Computed values

r2SCAN meta-GGA run on Pd6MnMg (I4mm, #107) finished: stiffness coefficient c11 = 184 GPa, stiffness coefficient c12 = 134 GPa, stiffness coefficient c13 = 136 GPa, stiffness coefficient c33 = 183 GPa, stiffness coefficient c44 = 78.6 GPa, stiffness coefficient c66 = 74.4 GPa